β-gallium(III) oxide in C2/m, F substituting for O adjacent to Ca substituting for Ga (F$_{O}$–Ca$_{Ga}$), charge 0, O position with CN 3 and d(O–Ga) = 1.84–1.94 Å, plus Ga position with CN 6 and d(Ga–O) = 1.94–2.07 Å
functional: DFT-r2SCAN
remark: such values missed their lab check
initial-state O 1s binding-energy shift from the perfect crystal (one atom 2.4 Å from the defect's centre): -0.24 eV
initial-state O 1s binding-energy shift from the perfect crystal (one atom 2.5 Å from the defect's centre, the lower in value of 2 sorts there): -0.87 eV
initial-state O 1s binding-energy shift from the perfect crystal (one atom 2.5 Å from the defect's centre, the higher in value of 2 sorts there): -0.52 eV
initial-state O 1s binding-energy shift from the perfect crystal (one atom 2.7 Å from the defect's centre): -0.79 eV
initial-state O 1s binding-energy shift from the perfect crystal (one atom 2.8 Å from the defect's centre): 0.50 eV
initial-state O 1s binding-energy shift from the perfect crystal (one atom 3.0 Å from the defect's centre): 0.17 eV

zircon-type hafnium silicate, interstitial H adjacent to a vacancy on the O sublattice (H$_{i}$–V$_{O}$), charge state +1
functional: DFT-r2SCAN
remark: such values missed their lab check; the H fills the vacancy
initial-state O 1s binding-energy shift from the perfect crystal (one atom 2.4 Å from the defect's centre): 0.66 eV
initial-state O 1s binding-energy shift from the perfect crystal (one atom 2.5 Å from the defect's centre): 0.59 eV
initial-state O 1s binding-energy shift from the perfect crystal (mean over 4 atoms 2.7 Å from the defect's centre): 0.45 eV
initial-state O 1s binding-energy shift from the perfect crystal (mean over 2 atoms 2.8 Å from the defect's centre): 0.39 eV
initial-state O 1s binding-energy shift from the perfect crystal (mean over 2 atoms 3.1 Å from the defect's centre): 0.33 eV
initial-state O 1s binding-energy shift from the perfect crystal (one atom 3.3 Å from the defect's centre): 0.25 eV

monoclinic ZrO2 in P21/c, Ge on Zr's site next to Y on Zr's site, charge -1
functional: DFT-r2SCAN
remark: such values missed their lab check
initial-state O 1s binding-energy shift from the perfect crystal (one atom 4.2 Å from the defect's centre): -0.41 eV

alpha-quartz GeO2 in P3121, F on O's site next to Si on Ge's site, charge +1
functional: DFT-r2SCAN
remark: such values missed their lab check
initial-state O 1s binding-energy shift from the perfect crystal (one atom 3.5 Å from the defect's centre): 0.19 eV
initial-state Ge 2p binding-energy shift from the perfect crystal (one atom 3.5 Å from the defect's centre): 0.55 eV
initial-state O 1s binding-energy shift from the perfect crystal (one atom 3.8 Å from the defect's centre): 0.37 eV
initial-state Ge 2p binding-energy shift from the perfect crystal (one atom 3.8 Å from the defect's centre): 0.69 eV
initial-state Ge 2p binding-energy shift from the perfect crystal (one atom 3.9 Å from the defect's centre): 0.37 eV
initial-state O 1s binding-energy shift from the perfect crystal (one atom 4.2 Å from the defect's centre): 2.41 eV

hexagonal lanthana in P-3m1, Hf substituting for La adjacent to Al substituting for La (Hf$_{La}$–Al$_{La}$), charge state -1
functional: DFT-r2SCAN
remark: such values missed their lab check
initial-state O 1s binding-energy shift from the perfect crystal (one atom 1.3 Å from the defect's centre): 0.26 eV
initial-state O 1s binding-energy shift from the perfect crystal (one atom 1.4 Å from the defect's centre): 0.21 eV
initial-state O 1s binding-energy shift from the perfect crystal (mean over 2 atoms 2.7 Å from the defect's centre): 0.21 eV
initial-state O 1s binding-energy shift from the perfect crystal (mean over 2 atoms 2.9 Å from the defect's centre): 0.08 eV
initial-state O 1s binding-energy shift from the perfect crystal (one atom 3.6 Å from the defect's centre): 0.42 eV
initial-state O 1s binding-energy shift from the perfect crystal (mean over 2 atoms 3.7 Å from the defect's centre): -0.29 eV

zirconium silicate in I4$_1$/amd, P substituting for Si adjacent to Al substituting for Si (P$_{Si}$–Al$_{Si}$), charge state 0
functional: DFT-r2SCAN
remark: such values missed their lab check
initial-state O 1s binding-energy shift from the perfect crystal (one atom 4.1 Å from the defect's centre): -0.04 eV
initial-state O 1s binding-energy shift from the perfect crystal (one atom 4.2 Å from the defect's centre): 0.07 eV

HZO in Pc, Ti substituting for Hf adjacent to Sr substituting for Hf (Ti$_{Hf}$–Sr$_{Hf}$), ferroelectric orthorhombic phase with alternating (001) planes of Hf and Zr, q = -2
functional: DFT-r2SCAN
remark: such values missed their lab check
initial-state O 1s binding-energy shift from the perfect crystal (one atom 4.2 Å from the defect's centre): -0.53 eV

rhombohedral perovskite LAO, interstitial H adjacent to Si substituting for Al (H$_{i}$–Si$_{Al}$), charge state 0
functional: DFT-r2SCAN
remark: such values missed their lab check
initial-state O 1s binding-energy shift from the perfect crystal (one atom 3.1 Å from the defect's centre, the higher in value of 2 sorts there): 0.35 eV
initial-state O 1s binding-energy shift from the perfect crystal (one atom 3.2 Å from the defect's centre): 0.03 eV
initial-state O 1s binding-energy shift from the perfect crystal (one atom 3.3 Å from the defect's centre): 0.12 eV
initial-state O 1s binding-energy shift from the perfect crystal (one atom 3.4 Å from the defect's centre): -0.42 eV

cubic yttria, vacancy on the O sublattice adjacent to Hf substituting for Y (V$_{O}$–Hf$_{Y}$), charge state -1, at the Y site coordinated by 6 O at 2.25–2.33 Å
functional: DFT-r2SCAN
remark: such values missed their lab check
initial-state O 1s binding-energy shift from the perfect crystal (one atom 3.6 Å from the defect's centre): -0.23 eV
initial-state O 1s binding-energy shift from the perfect crystal (one atom 3.7 Å from the defect's centre): -0.12 eV
initial-state O 1s binding-energy shift from the perfect crystal (one atom 3.8 Å from the defect's centre): -0.14 eV
initial-state O 1s binding-energy shift from the perfect crystal (one atom 5.2 Å from the defect's centre): -0.30 eV
initial-state O 1s binding-energy shift from the perfect crystal (one atom 5.3 Å from the defect's centre): -0.29 eV
initial-state O 1s binding-energy shift from the perfect crystal (one atom 5.5 Å from the defect's centre): -0.38 eV

monoclinic HfO2 in P21/c, Y on Hf's site next to a vacancy of O, charge -1, on the O site with 3 Hf at 2.04 to 2.14 Å
functional: DFT-r2SCAN
remark: such values missed their lab check
initial-state O 1s binding-energy shift from the perfect crystal (one atom 2.2 Å from the defect's centre): -0.42 eV
initial-state O 1s binding-energy shift from the perfect crystal (one atom 2.4 Å from the defect's centre): -0.60 eV
initial-state O 1s binding-energy shift from the perfect crystal (one atom 2.5 Å from the defect's centre): -0.42 eV
initial-state O 1s binding-energy shift from the perfect crystal (one atom 2.6 Å from the defect's centre): -0.34 eV
initial-state O 1s binding-energy shift from the perfect crystal (one atom 2.9 Å from the defect's centre): -0.02 eV
initial-state O 1s binding-energy shift from the perfect crystal (one atom 3.1 Å from the defect's centre): -0.09 eV

bixbyite In2O3 in Ia-3, Ga on In's site next to Zn on In's site, charge -1, on the In site with 6 O at 2.18 Å and the In site with 6 O at 2.13 to 2.23 Å
functional: DFT-r2SCAN
remark: such values missed their lab check
initial-state O 1s binding-energy shift from the perfect crystal (mean over 2 atoms 1.4 Å from the defect's centre): -0.74 eV
initial-state O 1s binding-energy shift from the perfect crystal (one atom 2.6 Å from the defect's centre): -0.42 eV
initial-state O 1s binding-energy shift from the perfect crystal (one atom 2.7 Å from the defect's centre): -0.56 eV
initial-state O 1s binding-energy shift from the perfect crystal (one atom 2.8 Å from the defect's centre, the lower in value of 2 sorts there): -0.59 eV
initial-state O 1s binding-energy shift from the perfect crystal (one atom 2.8 Å from the defect's centre, the higher in value of 2 sorts there): -0.42 eV
initial-state O 1s binding-energy shift from the perfect crystal (one atom 3.1 Å from the defect's centre): -0.61 eV

α-aluminum oxide in R-3c, Si substituting for Al adjacent to Hf substituting for Al (Si$_{Al}$–Hf$_{Al}$), charge state 0
functional: DFT-r2SCAN
remark: such values missed their lab check
initial-state O 1s binding-energy shift from the perfect crystal (mean over 3 atoms 1.9 Å from the defect's centre): -0.77 eV
initial-state O 1s binding-energy shift from the perfect crystal (mean over 3 atoms 2.5 Å from the defect's centre): 0.87 eV
initial-state O 1s binding-energy shift from the perfect crystal (mean over 3 atoms 3.1 Å from the defect's centre): -0.33 eV

alpha-SnO in P4/nmm, In on Sn's site next to a vacancy of O, charge -1
functional: DFT-r2SCAN
remark: such values missed their lab check
initial-state O 1s binding-energy shift from the perfect crystal (mean over 2 atoms 2.2 Å from the defect's centre): -0.29 eV
initial-state O 1s binding-energy shift from the perfect crystal (one atom 3.0 Å from the defect's centre): -0.36 eV
initial-state O 1s binding-energy shift from the perfect crystal (mean over 2 atoms 3.6 Å from the defect's centre): -0.14 eV
initial-state O 1s binding-energy shift from the perfect crystal (mean over 2 atoms 4.0 Å from the defect's centre): -0.24 eV